Computed values

Q: What does r2SCAN+U give for the (110) surface of NiV2O6 in P-1 (ending in O over half a plane of O, O, V and V2O2, from the bulk band edges)?
A: The ionization potential is 8.5 eV.

Q: What does HSE give for a (11-20)-oriented Gd3CuSiS7 surface in P63 (terminated by Gd (out of GdS) over Gd, S (out of GdS) and S, from the bulk band edges)?
A: The ionization potential is 4.6 eV.

Q: What does HSE give for a (-111)-oriented calcium carbonate surface in P-1 (terminated by 2 O over O, from the bulk band edges)?
A: The ionization potential is 7.1 eV.

Task: estimate the r²SCAN result for the (001) surface of Y2OS2 in P21/c (ending in S over S and O, from the bulk band edges).
Answer: ionization potential 6.4 eV